Simulation summary

HSE06 predicts that Mo on Hf's site in monoclinic HfO2 in P21/c has a luminescence band width at 300 K for capture of an electron by the defect with charge +1 of 0.73 eV. HSE06 predicts that Na on Y's site in YAG (Y3Al5O12) in Ia-3d has a luminescence band width at 300 K for capture of an electron by the defect with charge -1 of 0.75 eV.